Computed values

Crystal & Functional & Remark & Result \\
\hline
the reaction CH3CH2CH2C* → CH2CH2CH2C* + H* on Ru(0001) & harmonic transition-state theory on RPBE//rev-vdW-DF2 & - & log10 k_fwd (s⁻¹) at 200 °C 3.6; log10 k_fwd (s⁻¹) at 300 °C 5.0; log10 k_fwd (s⁻¹) at 400 °C 6.1; log₁₀(k_−1/s⁻¹), reverse step, per site with θ = 1 for each reacting adsorbate, T = 300 °C 6.0 \\
the reaction Ti(N(CH3)2)4* + H* → Ti(N(CH3)2)3* + HN(CH3)2* on Al-terminated γ-TiAl(110) & harmonic transition-state theory on rev-vdW-DF2 & this method missed its lab check on barriers; a lower path, on which other bonds change too, may exist & 200 °C forward rate constant per site at unit coverages, log10(k/s⁻¹) -2.7; 300 °C forward rate constant per site at unit coverages, log10(k/s⁻¹) 0.2; 400 °C forward rate constant per site at unit coverages, log10(k/s⁻¹) 2.2; log₁₀(k_−1/s⁻¹), reverse step, per site with θ = 1 for each reacting adsorbate, T = 300 °C -6.9 \\
*AlH₃I → *AlH₂I + *H on the Al/Sc-terminated Al₃Sc(111) facet & harmonic transition-state theory on rev-vdW-DF2 & this method missed its lab check on barriers; a pose with a barely broken bond is lower; the saddle has no imaginary mode on a rigid slab & log10 k_fwd (s⁻¹) at 200 °C 12.4; log10 k_fwd (s⁻¹) at 300 °C 12.4; log10 k_fwd (s⁻¹) at 400 °C 12.4 \\
surface reaction MoBr₂* + H* ⟶ MoBr* + HBr* on the Mo(111) slab & harmonic transition-state theory on optB88-vdW//rev-vdW-DF2 & the same calculation in rev-vdW-DF2 missed its lab check on barriers; probably too high; no saddle, and the path may rise further & 200 °C forward rate constant per site at unit coverages, log10(k/s⁻¹) -11.4; 300 °C forward rate constant per site at unit coverages, log10(k/s⁻¹) -6.9; 400 °C forward rate constant per site at unit coverages, log10(k/s⁻¹) -3.7; log₁₀(k_−1/s⁻¹), reverse step, per site with θ = 1 for each reacting adsorbate, T = 300 °C 13.1 \\
MoN(CO)₃* dissociation to Mo(CO)₃* and N* on β-Mo₂N(001) (Mo/N termination) & harmonic transition-state theory on optB88-vdW//rev-vdW-DF2 & the same calculation in rev-vdW-DF2 missed its lab check on barriers & log10 k_fwd (s⁻¹) at 200 °C 8.3; log10 k_fwd (s⁻¹) at 300 °C 9.2; log10 k_fwd (s⁻¹) at 400 °C 9.8; log₁₀(k_−1/s⁻¹), reverse step, per site with θ = 1 for each reacting adsorbate, T = 300 °C 8.1 \\
step Si₃H₈* + Cl* → SiH₃SiH₂SiH₂* + HCl* on TaSi₂(10-12) with Si termination & harmonic transition-state theory on rev-vdW-DF2 & this method missed its lab check on barriers; only an estimate, as no saddle converged & 200 °C forward rate constant per site at unit coverages, log10(k/s⁻¹) 7.8; 300 °C forward rate constant per site at unit coverages, log10(k/s⁻¹) 8.5; 400 °C forward rate constant per site at unit coverages, log10(k/s⁻¹) 9.0; log₁₀(k_−1/s⁻¹), reverse step, per site with θ = 1 for each reacting adsorbate, T = 300 °C 11.8 \\
reaction Al(CH3CH(CH2)CH3)(Cp)* → Al(Cp)* + CH3CH(CH2)CH3* on Al-terminated Al3Ti(110) & harmonic transition-state theory on r2SCAN+rVV10//rev-vdW-DF2 & the same calculation in rev-vdW-DF2 missed its lab check on barriers; no saddle, as the path falls straight to the products & log10 k_fwd (s⁻¹) at 200 °C 11.8; log10 k_fwd (s⁻¹) at 300 °C 12.0; log10 k_fwd (s⁻¹) at 400 °C 12.1; log₁₀(k_−1/s⁻¹), reverse step, per site with θ = 1 for each reacting adsorbate, T = 300 °C 11.1 \\
AlF* + H* → HF* + Al* on Al₃Ta(110) (Al termination) & harmonic transition-state theory on r2SCAN+rVV10//rev-vdW-DF2 & the same calculation in rev-vdW-DF2 missed its lab check on barriers; a lower path, on which other bonds change too, may exist & 200 °C forward rate constant per site at unit coverages, log10(k/s⁻¹) -3.4; 300 °C forward rate constant per site at unit coverages, log10(k/s⁻¹) -0.6; 400 °C forward rate constant per site at unit coverages, log10(k/s⁻¹) 1.5; log₁₀(k_−1/s⁻¹), reverse step, per site with θ = 1 for each reacting adsorbate, T = 300 °C 9.4 \\